Calculated properties

Ru(0001) fully covered with fcc-site H, surface Ru atom (bonded to H and 12 Ru; 2.1 Å below the adsorbate-free surface's top heavy atom; one of 3 alike) beside adsorbed atomic Cl, adsorbed at an areal density of 0.99/nm² by r²SCAN ΔSCF on r²SCAN+rVV10 geometries → Ru 3d5/2 XPS peak position on a Fermi-referenced binding-energy scale calibrated with one measured line 280.07 eV, XPS chemical shift of Ru 3d5/2 from the substrate component 0.08 eV, Ru 3d5/2 initial-state shift vs. the substrate line 0.11 eV, final-state component of the Ru 3d5/2 CLS (referenced to the substrate line) -0.03 eV